We ran PET-OMat-S (machine-learned potential) on Al1 Cd1 Sb1 Se1 (R3m) and found that its G_VRH is 20.98 GPa, its Young's modulus (Voigt–Reuss–Hill average) is 54.52 GPa, its single-crystal elastic constant C11 is 76.48 GPa, its single-crystal elastic constant C12 is 30.76 GPa, its single-crystal elastic constant C13 is 26.76 GPa and its single-crystal elastic constant C33 is 86.91 GPa.

We ran SevenNet-0 (machine-learned potential) on Br1 Cl1 H2 Na4 O2 (Pm) and found that its G_VRH is 8.36 GPa, its Young's modulus (Voigt–Reuss–Hill average) is 22.23 GPa, its maximum zone-centre phonon frequency ω_max of the modelled cell is 3668 1/cm, its excess enthalpy over a mechanical mixture of P21/m Na2HOBr and P21/m Na2HOCl is 2.170 meV/atom, its VRH Poisson's ratio is 0.330 and its longitudinal wave speed cL in a polycrystal is 3.703 km/s.

We ran PET-OMAD-S (machine-learned potential) on Al1 Ga2 In3 P6 (C2/m) and found that its G_VRH is 46.61 GPa, its Young's modulus (Voigt–Reuss–Hill average) is 117.9 GPa, its maximum zone-centre phonon frequency ω_max of the modelled cell is 320.1 1/cm, its VRH Poisson's ratio is 0.265, its longitudinal wave speed cL in a polycrystal is 5.253 km/s and its transverse wave speed cT in a polycrystalline solid is 2.971 km/s.

When HfGeN2O (I4mm) is calculated with DFT (PBEsol), the G_VRH is 34.24 GPa, the Young's modulus (Voigt–Reuss–Hill average) is 95.42 GPa, the single-crystal elastic constant C11 is 169.6 GPa, the single-crystal elastic constant C12 is 160.8 GPa, the single-crystal elastic constant C13 is 97.20 GPa and the single-crystal elastic constant C33 is 301.9 GPa.

We ran PET-OMat-S (machine-learned potential) on In1 Ni5 (C2/m) and found that its G_VRH is 61.44 GPa, its Young's modulus (Voigt–Reuss–Hill average) is 164.3 GPa, its VRH Poisson's ratio is 0.337, its longitudinal wave speed cL in a polycrystal is 5.205 km/s, its transverse wave speed cT in a polycrystalline solid is 2.580 km/s and its Debye temperature from elastic constants is 374.1 K.

We ran SevenNet-0+D3(BJ) (machine-learned potential) on F1 Ga1 Se1 (P21/m) and found that its G_VRH is 10.00 GPa, its Young's modulus (Voigt–Reuss–Hill average) is 25.38 GPa and its VRH Poisson's ratio is 0.269.

When Al2 Au1 Ba2 (R-3m) is calculated with MACE-MPA-0 (machine-learned potential), the G_VRH is 6.22 GPa, the Young's modulus (Voigt–Reuss–Hill average) is 16.85 GPa, the single-crystal elastic constant C11 is 62.89 GPa, the single-crystal elastic constant C12 is 23.55 GPa, the single-crystal elastic constant C13 is 4.47 GPa and the single-crystal elastic constant C33 is 19.77 GPa.

When CuAg2Al3O6 (C2/m) is calculated with r2SCAN meta-GGA, the G_VRH is 72.21 GPa, the Young's modulus (Voigt–Reuss–Hill average) is 191.0 GPa, the maximum zone-centre phonon frequency ω_max of the modelled cell is 736.9 1/cm, the excess enthalpy over a mechanical mixture of R-3m CuAlO2 and R-3m AgAlO2 is 13.63 meV/atom, the VRH Poisson's ratio is 0.323 and the longitudinal wave speed cL in a polycrystal is 6.811 km/s.